Simulation summary

Crystal; Space group; Case; Theory; Total spin moment ms of the cell [μ_B]; Largest on-site spin moment [μ_B]
YCrO₄F; C2/m; Br_O center (site 1 of 3), 1 out of 16; GAM; 1.001; 1.004
tellurium trioxide; P6₃22; Nb_Te center, 1 out of 12; r2SCAN+D3(BJ)-ATM; 1; 0.098
Sr₃MnN₃; Cmcm; Pt_Mn center, 1 out of 4; r2SCAN+rVV10; 1; 1.338
calcium pyrotantalate; Fd-3m; P_O center (next to 2 Ta), 1 out of 28; DFT-r2SCAN; 1; 0.455